According to mBEEF, N2 Ti1 Zr1 (space group P2/m) has a density of states within about 0.4 eV of the Fermi level of 0.434 states/eV per atom.
At the r²SCAN level, La4Y2Ge3Se3 (space group P-1) shows a density of states within about 0.4 eV of the Fermi level of 0.321 states/eV per atom and an energy relative to the C2/m order of 0.249 meV/atom.
According to PBEsol, Pd1 Pt1 Ru6 Si4 (space group Pm) has a density of states within about 0.4 eV of the Fermi level of 0.739 states/eV per atom.
At the r²SCAN+D3(BJ) level, Nb2 S8 Ti1 V1 (space group P-3m1) shows a density of states within about 0.4 eV of the Fermi level of 0.476 states/eV per atom, a spin polarisation near the Fermi level of 30.71 % and a largest spin moment on one atom of 1.208 μB.
According to PBEsol, Cs1 Mn1 O6 Ru1 (space group P-31m) has a density of states within about 0.4 eV of the Fermi level of 0.416 states/eV per atom, a spin polarisation near the Fermi level of 17.47 % and a largest spin moment on one atom of 1.498 μB.
According to optPBE-vdW, B5 Ga2 N6 P1 (space group R3m) (-1% biaxial strain parallel to (0001)) has a density of states within about 0.4 eV of the Fermi level of 0.044 states/eV per atom.
At the r²SCAN level, Y3ScPt4Ag4 (space group Cm) shows a density of states within about 0.4 eV of the Fermi level of 0.455 states/eV per atom.
According to r²SCAN, Ni1 O4 V1 (space group P2/c) (-0.75% [010] uniaxial strain) has a density of states within about 0.4 eV of the Fermi level of 0.292 states/eV per atom, a spin polarisation near the Fermi level of 80.46 %, a largest spin moment on one atom of 0.918 μB, an energy relative to the unstrained cell of 0.341 meV/atom and a uniaxial stress, positive in tension of -1.649 GPa.
According to PBEsol, Co2 Hf3 Ir2 Si5 (space group Pmm2) has a density of states within about 0.4 eV of the Fermi level of 0.484 states/eV per atom.
At the PBEsol level, Co1 Fe5 Pt6 (space group Cmmm) shows a density of states within about 0.4 eV of the Fermi level of 0.824 states/eV per atom, a spin polarisation near the Fermi level of -38.41 % and a largest spin moment on one atom of 2.940 μB.
According to PBEsol, Co2 Hf3 Pt2 Si5 (space group Pmm2) has a density of states within about 0.4 eV of the Fermi level of 0.498 states/eV per atom.
According to r²SCAN+rVV10, Ni10SnSiSe4 (space group Cmmm) (-1.6% uniaxial strain along [001]) has a density of states within about 0.4 eV of the Fermi level of 0.567 states/eV per atom, an energy relative to the unstrained cell of 1.520 meV/atom and a uniaxial stress, positive in tension of -2.226 GPa.
At the optB86b-vdW level, S3 Se1 Ta1 W1 (space group P3m1) shows a density of states within about 0.4 eV of the Fermi level of 0.348 states/eV per atom.
At the LDA level, C8H8O2Te2 (space group P-1) (at 1.5 GPa) shows a density of states within about 0.4 eV of the Fermi level of 0.092 states/eV per atom.
According to WC, Co1 Si1 Ti1 (space group Pnma) (+1% [100] uniaxial strain) has a density of states within about 0.4 eV of the Fermi level of 0.757 states/eV per atom.
According to PBEsol, Mo1 S6 Se2 Sn3 (space group C2/m) (under 3 GPa) has a density of states within about 0.4 eV of the Fermi level of 0.489 states/eV per atom.
According to LDA, Cu1 Ni1 O3 Se1 Sr2 (space group P4/nmm) has a density of states within about 0.4 eV of the Fermi level of 0.476 states/eV per atom, a spin polarisation near the Fermi level of -1.86 % and a largest spin moment on one atom of 0.695 μB.
At the rev-vdW-DF2 level, Mo1 Nb2 S8 Ta1 (space group Pmm2) (under uniaxial strain of +1% in the [100] direction, other dimensions fixed) shows a density of states within about 0.4 eV of the Fermi level of 0.597 states/eV per atom, an energy relative to the unstrained cell of 0.993 meV/atom and a uniaxial stress, positive in tension of 1.829 GPa.
At the WC level, In3 Rh2 Ru1 (space group I4/mmm) (under biaxial strain of +2.25% in the (001) plane, other dimensions fixed) shows a density of states within about 0.4 eV of the Fermi level of 0.390 states/eV per atom.
At the vdW-DF-cx level, Y4CoPtPd (space group P2/m) shows a density of states within about 0.4 eV of the Fermi level of 0.723 states/eV per atom.
At the MS-PBEl level, Co2 Ni2 Ru1 Si10 (space group R3m) (-3.6% biaxial strain parallel to (0001)) shows a density of states within about 0.4 eV of the Fermi level of 0.243 states/eV per atom.
According to HSE06, Ir2 Ni1 (space group Fmmm) has a density of states within about 0.4 eV of the Fermi level of 0.664 states/eV per atom.
At the r²SCAN level, Ir1 Mo3 Pt1 Ru1 (space group Amm2) shows a density of states within about 0.4 eV of the Fermi level of 0.755 states/eV per atom.
According to PBEsol, Mn3 Mo1 Pd12 (space group P4/mmm) has a density of states within about 0.4 eV of the Fermi level of 0.849 states/eV per atom, a spin polarisation near the Fermi level of 17.54 % and a largest spin moment on one atom of 3.885 μB.